When a Fe-for-Zr substitution (Fe_Zr) in ZrS in P4/nmm (1 in 16) is calculated with r2SCAN (remark: doubtful: the cells may differ in a second way, such as a distortion that only some of them made, so their differences needn't come from the stated change), the density of states N(E) averaged over approximately EF ± 0.4 eV is 0.480 states/eV per atom.

We ran HSE06 on a neutral N interstitial in Y3SeS2 in P-3m1 (24-atom cell) and found that its density of states N(E) averaged over approximately EF ± 0.4 eV is 0.341 states/eV per atom.

When a S-for-As substitution (S_As) in B8 AlAs (1 in 18) is calculated with OFR2 (remark: doubtful), the density of states N(E) averaged over approximately EF ± 0.4 eV is 0.140 states/eV per atom.

We ran HSE06 on a neutral Se vacancy (V_Se) in spinel Cr2HgSe4 (28-atom cell) and found that its density of states N(E) averaged over approximately EF ± 0.4 eV is 0.021 states/eV per atom, its spin polarisation in the vicinity of the Fermi level is 92.79 %, its total magnetization of the cell is 24 Bohr magnetons and its highest spin moment of any atom is 3.222 Bohr magnetons.